DFT results

Compound & System & Functional & Remark & Result \\
\hline
methylated amorphous SiO$_{2}$ with 2.8 Si-CH$_{3}$/nm² and 1.4 OH/nm² (model of SiOCH) & reaction O-[C3H9Si]* + Ru(acac)3 → O-Ru(acac)2* + [C3H9Si]acac (Ru(acac)3 = tris(acetylacetonato)ruthenium) at a full inhibitor layer of (dimethylamino)trimethylsilane (bound by SiMe3(NMe2) + H* → SiC3H9* + C2H7N; 0.7 per nm²), 1.45 nm² of surface per supercell & optB88-vdW//r²SCAN+rVV10 & not checked against measurements; a higher saddle may lie on the way; crowded by its periodic images; from a constrained structure, not a true saddle; one patch of a glass that a learned potential made; the slab may have a lower form & transition-state energy relative to the adsorbed state 2.90 eV \\
wurtzite ZnO & Zn monovacancy complexed with a Cu-on-Zn substitution, charge -1, spin 1, about Cs symmetry, nucleus: Zn with 4 O at 1.95 to 2.02 Å, 3.26 Å from the atom with the most spin, mean of 2 alike & r²SCAN on HSE06 geometries & - & ⁶⁷Zn quadrupolar coupling constant C$_{Q}$ 8.87 MHz; spin density integrated over the atom's Voronoi cell 0.005 electrons \\
InGaZnO$_{4}$ quenched into the amorphous state at 270 K ps⁻¹ & Ga atom (bonded to 4 O at 1.80 to 1.92 Å) (the lower in coupling of 2 such), quenched, defect-free, sample ID 2 & r²SCAN & such values missed their lab check; a learned potential made the glass & ⁷¹Ga NMR quadrupolar coupling parameter C_Q -21.2 MHz; electric-field-gradient (EFG) asymmetry η 0.76 \\
an isolated pair of neutral Zn and Kr atoms & lowest electronic state found, relative to the separate atoms & scalar-relativistic CCSD(T) & not checked against measurements & pair interaction energy at an interatomic distance of 0.35 Å 4742.5 eV; pair interaction energy at an interatomic distance of 0.4 Å 3300.5 eV; pair interaction energy at an interatomic distance of 0.45 Å 2375.0 eV; pair interaction energy at an interatomic distance of 0.5 Å 1730.5 eV; pair interaction energy at an interatomic distance of 0.6 Å 979.6 eV; pair interaction energy at an interatomic distance of 0.7 Å 558.7 eV \\
reaction MoCp(CO)2* → MoCp(CO)* + CO* on Mo(321) & - & RPBE//rev-vdW-DF2 & the saddle has no imaginary mode on a rigid slab & E$_{a}$ from the adsorbed reactant 0.18 eV \\
reaction Ti(CH3NCH2)(N(CH3)2)* → Ti(N(CH3)2)* + CH3NCH2* on Si-terminated TiSi(210) (axes b < c < a) & - & rev-vdW-DF2 & the saddle has no imaginary mode on a rigid slab & length of the breaking Ti-N bond in the transition state 3.58 angstrom; transition-state net Bader charge of the adsorbate -0.60 e; ΔE$_{ZPE}$‡ for the forward reaction 0.00 eV \\
a parallel bilayer of SnS2 on GaS midway between AbbA BcA and AbbA CaB stacking & sites lettered from the bottom, anions in capitals, strained to a common lattice & rev-vdW-DF2 in Quantum ESPRESSO on VASP's geometries & not checked against measurements; sensitive to the choice of valence shells & interlayer sliding energy relative to the AbbA BcA registry 15.41 meV per unit cell \\
unsupported (110) nanosheet comprising 12 cationic layers of m-Hf$_{0.5}$Zr$_{0.5}$O$_{2}$ (P21/c) & alternating Hf/Zr atomic layers, clean surfaces & r²SCAN+rVV10 & not checked against measurements & mean bond length in cation plane 7 from the higher-E$_{vac}$ surface 2.134 angstrom; mean bond length in cation plane 8 from the higher-E$_{vac}$ surface 2.133 angstrom; mean bond length in cation plane 9 from the higher-E$_{vac}$ surface 2.132 angstrom; mean bond length in cation plane 10 from the higher-E$_{vac}$ surface 2.126 angstrom; mean bond length in cation plane 11 from the higher-E$_{vac}$ surface 2.130 angstrom; mean bond length in cation plane 12 from the higher-E$_{vac}$ surface 2.072 angstrom \\